Calculated properties

| formula | space group | functional | remark | formation energy referenced to the R-3m phases of PdCuSi4 and PdCuGe4 [meV per atom] |
|---|---|---|---|---|
| CuPdSi2Ge2 | R3m | optB86b-vdW | doubtful: it includes the strain energy of another functional's geometry | 26.69 |
| CuPdSiGe3 | R3m | r2SCAN+rVV10 | doubtful: the cell and its end members may not have kept one structure | 17.24 |